Computed values

| Formula | Symmetry | Case | Method | Remark | Result |
|---|---|---|---|---|---|
| Ge2Bi2Se5 | Cm | (010) surface plane, film 5.7 angstroms in thickness | r2SCAN+rVV10 | doubtful: it includes the strain energy of another functional's geometry | surface energy 0.22 J/m² |
| CoPt3 | P4/mmm | (110) surface plane, film 7.7 angstroms in thickness | DFT-PBEsol | - | surface energy 2.37 J/m² |
| Sc2SiTe | R-3m | Si-site As, on 1 of 7 sublattice sites | optB88-vdW | - | density of states within about 0.4 eV of the Fermi level 0.246 states/eV per atom |
| Mg14CuBi | P-6m2 | - | DFT-r2SCAN | - | lattice constant a 6.310 Å; lattice constant c 10.19 Å |
| MgHfAl2 | P4/mmm | neutral vacancy on the Mg sublattice, 32-atom cell, chemical potentials of the pure elements | mBEEF | doubtful: it includes the strain energy of another functional's geometry | formation energy 1.30 eV |
| ordered CdS0.25Se0.75 | C2/m | (010) surface plane, film 5.9 angstroms in thickness | DFT (LDA) | - | work function 5.20 eV |
| Zr3TaS8 | R-3m | Bi substituting for Ta, 1 in 4 | r2SCAN+rVV10+SOC | - | substitution energy 2.53 eV |
| ordered Cd0.75Hg0.25Te | Pmm2 | - | DFT-HSE06 | - | lattice constant a 4.648 Å; lattice constant b 9.288 Å; lattice constant c 6.554 Å |